Relaxed structures from a DFT study of a Si dangling bond (backed by three N) near the interface of Si3N4 on the polar faces of Al0.25Ga0.75N

They can include metastable forms and reference structures, such as a clean host or a free molecule. Learned potentials proposed many of the starting structures, and made any amorphous part.

A reaction's end (Al20Ga55H23N147Si50, net moment 1 μB), relaxed in HSE06:
295
Lattice="11.4786 0 0 -0.4415 11.4701 0 -0.3003 -0.2072 23.7841" pbc="T T T"
H 7.301 10.319 0.019
N 10.203 1.204 0.478
N 0.049 6.634 0.539
N 9.184 4.412 0.688
N 6.998 1.984 0.805
N 3.841 2.715 0.837
N 0.758 3.523 0.844
N 6.091 5.028 0.774
N 2.129 8.902 0.847
N 10.568 9.683 0.83
N 4.313 11.076 0.767
N 8.31 7.374 0.921
N 5.249 8.043 0.917
N 1.641 0.417 0.961
N 3.106 5.808 0.969
N 7.476 10.423 1.007
Ga 8.75 2.5 1.247
Ga 10.146 7.86 1.335
Al 9.256 10.971 1.32
Ga 6.544 0.276 1.422
Ga 3.37 0.892 1.435
Al 0.411 1.68 1.361
Ga 5.694 3.192 1.404
Ga 10.961 4.876 1.4
Ga 7.839 5.575 1.445
Ga 1.794 7.053 1.378
Al 0.843 10.191 1.424
Ga 2.586 4.095 1.461
Al 4.768 6.271 1.46
Ga 6.993 8.634 1.545
Ga 3.906 9.332 1.495
N 9.23 10.94 3.237
N 0.36 1.758 3.275
N 8.796 2.518 3.256
N 10.968 4.849 3.312
N 10.105 7.843 3.295
N 0.864 10.077 3.331
N 6.53 0.207 3.371
N 3.498 0.956 3.382
N 5.665 3.324 3.361
N 2.579 4.056 3.407
N 7.829 5.55 3.368
N 4.83 6.332 3.379
N 1.736 7.115 3.374
N 3.901 9.324 3.421
N 6.951 8.616 3.453
Ga 1.69 0.448 3.915
Ga 10.1 1.244 3.943
Ga 7.002 2.015 3.928
Al 3.044 5.831 3.92
Ga 10.549 9.649 3.931
Ga 3.906 2.756 3.989
Ga 0.806 3.523 3.966
Ga 9.206 4.289 3.952
Al 6.092 5.058 3.977
Ga -0.031 6.611 3.994
Ga 8.333 7.344 3.978
Al 5.219 8.082 4.015
Al 2.142 8.857 3.998
Ga 7.456 10.437 3.97
Ga 4.348 11.145 4.035
N 2.999 5.846 5.848
N 1.694 0.463 5.889
N 10.097 1.23 5.895
N 6.989 1.961 5.901
N 3.896 2.753 5.93
N 0.774 3.547 5.92
N 9.252 4.303 5.902
N 6.108 5.045 5.861
N -0.032 6.562 5.943
N 8.335 7.363 5.914
N 5.193 8.132 5.894
N 2.165 8.855 5.898
N 10.535 9.654 5.882
N 7.423 10.458 5.921
N 4.37 11.132 5.985
Al 6.548 0.216 6.531
Ga 8.762 2.502 6.512
Ga 5.669 3.261 6.532
Ga 2.569 4.054 6.519
Al 10.982 4.804 6.523
Ga 7.874 5.56 6.498
Ga 4.774 6.322 6.514
Al 1.722 7.097 6.489
Ga 10.113 7.877 6.533
Ga 6.977 8.647 6.504
Al 3.895 9.367 6.522
Ga 0.831 10.149 6.545
Ga 9.211 10.919 6.543
Ga 3.453 0.966 6.56
Ga 0.385 1.74 6.555
N 6.536 0.22 8.435
N 10.988 4.793 8.419
N 7.825 5.556 8.434
N 1.723 7.099 8.378
N 6.945 8.629 8.448
N 3.92 9.332 8.411
N 3.42 1.004 8.521
N 0.414 1.703 8.525
N 8.755 2.506 8.454
N 5.63 3.287 8.49
N 2.608 4.011 8.48
N 4.825 6.318 8.473
N 10.103 7.914 8.474
N 0.843 10.194 8.517
N 9.209 10.918 8.494
Ga 9.196 4.313 9.03
Al 6.104 5.036 9.05
Ga -0.042 6.606 9.023
Ga 8.311 7.362 9.016
Al 5.221 8.093 9.025
Ga 10.085 1.239 9.107
Ga 6.979 2.003 9.091
Al 3.895 2.76 9.097
Ga 0.84 3.518 9.125
Ga 3.018 5.818 9.085
Ga 2.15 8.861 9.105
Ga 7.424 10.412 9.083
Ga 4.308 11.137 9.059
Al 1.714 0.456 9.162
Ga 10.557 9.696 9.188
N 6.123 5.004 10.944
N -0.024 6.646 10.946
N 8.338 7.383 10.925
N 5.207 8.09 10.912
N 3.896 2.768 10.996
N 9.19 4.318 10.955
N 2.958 5.846 11.031
N 7.425 10.416 11.046
N 4.26 11.052 10.998
N 1.681 0.455 11.083
N 10.062 1.3 11.051
N 7.034 1.986 11.063
N 0.812 3.499 11.121
N 2.171 8.811 11.072
N 10.551 9.758 11.208
Ga 10.965 4.87 11.523
Ga 4.776 6.276 11.549
Ga 6.458 0.173 11.587
Al 0.348 1.71 11.641
Al 8.782 2.584 11.582
Ga 5.661 3.233 11.626
Ga 7.854 5.623 11.584
Ga 10.092 7.904 11.603
Ga 6.979 8.6 11.559
Al 3.919 9.271 11.591
Ga 3.469 0.97 11.698
Al 1.662 7.077 11.671
Ga 2.595 4.06 11.767
Ga 9.126 11.032 11.75
Ga 0.935 10.122 11.862
H 0.232 1.5 13.218
H 3.695 1.122 13.281
N 6.082 0.031 13.419
N 8.945 2.953 13.391
N 4.995 6.115 13.449
N 6.971 8.281 13.447
N 10.796 5.207 13.45
N 8.071 5.77 13.502
N 1.378 7.166 13.542
N 9.978 7.818 13.496
N 4.042 8.703 13.538
N 2.926 4.286 13.643
N 5.546 3.147 13.723
N 9.014 0.01 13.804
N 1.556 9.841 13.809
H -0.023 4.538 13.876
Si 9.159 4.574 13.928
H 4.248 9.634 13.931
H 6.511 3.408 13.956
Si 8.384 7.414 14.007
Si 5.47 7.632 14.025
Si -0.225 6.848 14.116
Si 4.52 4.664 14.199
H 0.431 2.633 14.3
Si 2.369 8.358 14.303
H 9.307 10.983 14.357
Si 5.598 1.361 14.45
Si 6.945 11.204 14.478
Si 8.837 1.729 14.568
N 0.54 3.378 14.997
N 7.254 1.397 15.138
Si 2.153 3.904 15.107
Si 0.883 10.604 15.111
N 1.511 0.804 15.384
N 10.659 10.65 15.539
N 9.239 4.344 15.598
N 3.345 2.743 15.692
N 5.667 7.69 15.732
N 8.444 7.844 15.722
N 4.652 0.486 15.769
N 10.088 1.839 15.779
N 6.578 10.2 15.78
H 7.075 3.918 15.907
N 4.634 4.855 15.933
N -0.405 6.799 15.868
Si 10.624 3.454 16.036
N 2.794 8.059 15.988
Si -0.109 0.806 16.144
Si 3.011 1.182 16.141
H 9.084 5.127 16.215
N 1.902 5.254 16.226
Si 7.024 8.617 16.285
H 6.753 6.066 16.679
Si 4.351 7.933 16.737
N 1.274 10.02 16.747
Si 4.495 3.353 16.823
Si 9.793 7.588 16.761
Si 5.262 10.879 16.778
H 6.387 2.084 16.936
Si 3.373 5.409 17.047
Si 0.469 5.758 17.005
Si -0.372 10.198 17.156
Si 2.502 9.164 17.445
N 4.234 9.582 17.369
N 11.075 4.209 17.48
N 5.654 2.38 17.584
N 6.702 5.956 17.677
N 2.582 1.363 17.787
N 10.291 8.919 17.798
N -0.142 0.312 17.866
H 6.025 5.248 17.893
N 3.952 6.725 17.947
N 6.835 0.142 18.034
N 3.466 4.019 18.05
N 9.436 6.43 17.966
N 7.099 8.81 17.992
H 2.017 0.629 18.187
N 0.627 6.761 18.431
H 8.755 2.163 18.592
Si 8.008 5.965 18.721
Si 7.365 10.383 18.737
Si 2.677 2.731 18.801
Si 10.114 3.884 18.947
Si 5.885 1.294 19.014
N 9.685 2.209 18.995
Si 10.608 6.529 19.245
N 2.114 8.856 19.186
Si 10.378 0.68 19.29
N 8.435 4.426 19.312
N 8.979 10.682 19.368
Si 6.522 8.102 19.52
Si 10.111 9.306 19.499
Si 4.272 6.289 19.663
N 4.987 -0.069 19.813
N 1.325 3.034 19.85
Si 1.623 7.272 19.784
N 10.989 4.995 19.943
N 3.851 2.288 19.954
N 5.428 4.908 20.03
N 2.577 5.865 20.146
N 7.531 6.872 20.124
N 4.912 7.921 20.091
N 6.413 2.487 20.23
N 9.921 7.783 20.186
N 6.649 9.738 20.167
Si 7.138 4.041 20.337
N 2.149 0.326 20.365
N -0.017 9.9 20.441
Si 1.728 10.068 20.427
Si 1.166 4.668 20.492
Si 4.907 3.373 20.614
Si 4.806 9.732 20.644
Si 3.783 0.731 20.655
Si 1.14 1.599 20.922
N 11.003 0.934 21.014
H -0.374 10.706 20.966
Si 8.712 7.387 21.334
N 0.714 7.365 21.402
H 0.166 8.223 21.353
N 3.154 9.885 21.516
Si 7.276 10.089 21.762
N 8.382 0.279 22.02
N 7.349 4.32 22.066
N 0.796 4.83 22.203
N 9.56 6.03 22.22
N 8.228 8.758 22.19
H 7.575 0.826 22.335
N 4.079 0.941 22.331
N 4.512 3.641 22.269
N 5.544 10.144 22.252
Si 9.819 1.256 22.383
N 1.678 2.295 22.409
N 10.118 3.038 22.389
H 5.464 6.136 22.397
Si -0.153 6.239 22.498
Si 8.969 4.41 22.701
Si 5.761 4.749 22.805
Si 4.064 10.824 22.799
Si 3.431 2.409 22.902
Si 0.378 3.35 22.905
H 1.897 8.682 23.611
H 10.212 9.457 23.592
H 7.957 7.33 23.696
H 4.978 7.885 23.682
